Simulation summary

DFT (LDA) predicts that tetragonal MgNiO₂ (P4/mmm) has an electronic density of states near the Fermi level (within about 0.2 eV) of 0.439 states/eV per atom, a ⟨vF⟩ of 4.352 10⁵ m/s and a max. atomic spin moment ms of 0.000 μB.
DFT-r2SCAN gives tetragonal MgHfGa₂ (P4/mmm) an electronic density of states near the Fermi level (within about 0.2 eV) of 0.304 states/eV per atom, a ⟨vF⟩ of 7.777 10⁵ m/s, a modulus of rigidity (Hill average) of 62.84 GPa, an isotropic Young's modulus in the Voigt–Reuss–Hill (VRH) scheme of 155.1 GPa, an elastic tensor component C11 of 169.9 GPa and an elastic tensor component C12 of 46.84 GPa.